formula & case & theory & remark & result \\
\hline
C on Ga's site near the interface of Si3N4 on the polar faces of GaN & 0.5 Å into the GaN from interface 1, the Ga face, (0001), of GaN against Si3N4 & HISS & one site in one model; a metastable level in HSE06; includes a wider rearrangement of the stack; the same calculation in HSE06 missed its lab check & E(0/-1) − EV, with EV of GaN 3.04 eV \\
•N≡Ga3 dangling bond with the N replaced by S, near the interface of SiO2 on polar-face GaN & 1.1 Å into the GaN from interface 2, the N face, (000-1), of GaN against SiO2 & DFT (r2SCAN) & one site in one model; one charge is only metastable; the carrier is trapped on other atoms nearby; the same calculation in HSE06 missed its lab check & E(+1/0) − EV, with EV of GaN -0.06 eV \\
Ga vacancy-H complex in the near-interface region of Al2O3 on (0001) GaN & 0.8 Å into the GaN from interface 1, the Ga face, (0001), of GaN against Al2O3 & HISS & one site in one model; a metastable level in HSE06; includes a wider rearrangement of the stack; the same calculation in HSE06 missed its lab check & E(+2/+1) − EV, with EV of GaN 3.08 eV \\
O vacancy with 2 N in place of 2 O beside it near the interface of Al2SiO5 on GaN(0001) & 0.8 Å into the amorphous Al2SiO5 from interface 1, the Ga face, (0001), of GaN against Al2SiO5 & TASK & one site in one model; involves a charge at which two N have bonded as N2 or its anion; the defect moves or rebonds away from this site; includes a wider rearrangement of the stack; an unsure charge correction; the same calculation in HSE06 missed its lab check & E(+4/+3) − EV, with EV of GaN 0.40 eV \\